Compound; System; Theory; Electron affinity [eV]
GaTe; nanosheet; PBE+D3(BJ); 3.39